Computed values

Within r2SCAN, spinel Y2CdS4 in Fd-3m, No. 227 is found to have a modulus of elasticity in shear of 24 GPa and an E of 65 GPa.
Within r2SCAN, KAgNpS3 in Cmcm, No. 63 is found to have a crystallographic density Dx of 5.28 g/cc and a cohesive energy of 4.28 eV atom⁻¹.
YMg2Ga in Cmcm, No. 63 was studied in r2SCAN, where its E_form equals -0.3 eV atom⁻¹.
Within r2SCAN, NaCd4As3 in R-3m, No. 166 is found to have a crystallographic density Dx of 5.90 g/cc, a ΔE vs. competing phases of -9 meV atom⁻¹, a cohesive energy of 2.06 eV atom⁻¹ and a N(EF) of 0.00 per eV per atom.
Bi2NbBr2 in Immm, No. 71 was studied in PBE, where its crystallographic density Dx equals 6.01 g/cc, its ΔE vs. competing phases equals 330 meV atom⁻¹, its cohesive energy equals 3.17 eV atom⁻¹ and its N(EF) equals 0.52 per eV per atom.
Within r2SCAN, LiLuSn in P63mc, No. 186 is found to have a crystallographic density Dx of 7.63 g/cc, a ΔE vs. competing phases of -64 meV atom⁻¹, a cohesive energy of 3.72 eV atom⁻¹ and a N(EF) of 0.19 per eV per atom.
Within r2SCAN, TiVW2C4 in P-3m1, No. 164 is found to have a computed band gap Eg of 0.0 eV.
LaLu2BiO6 in Pmc21, No. 26 was studied in r2SCAN, where its cell volume per atom equals 15 Å3/atom.
TaMo in Pm-3m was studied in r2SCAN, where its crystallographic density Dx equals 13.83 g/cc, its cohesive energy equals 6.99 eV atom⁻¹ and its N(EF) equals 0.57 per eV per atom.
NaIrAsO6 in P312, No. 149 was studied in r2SCAN, where its maximum on-site magnetic moment equals 1.01 Bohr magnetons, its magnetic polarization J equals 0.00 T and its energy gain of the FM state over the most stable alternative spin configuration equals -85 meV per magnetic atom.
FeF3 in Fd-3m was studied in PBE+U, where its crystallographic density Dx equals 2.60 g/cc. In the lab, FeF3 (D0_12, R-3c) shows a density of 3.52 g/cm³.
Within r2SCAN+U, CuNi4O8 in C2/m, No. 12 is found to have an E_form of -0.8 eV atom⁻¹.
NaWF6 in C2/m, No. 12 was studied in r2SCAN+U, where its cell volume per atom equals 17 Å3/atom.
Within HSEsol, chalcopyrite MgSiAs2 in I-42d is found to have an E_form of -0.4 eV atom⁻¹.
Within PBE, LiBeBrCl2 in Cmc21, No. 36 is found to have a cell volume per atom of 24 Å3/atom.
Pb3EuSe4 in Cmmm, No. 65 was studied in r2SCAN+rVV10, where its modulus of elasticity in shear equals 28.2 GPa and its E equals 72 GPa.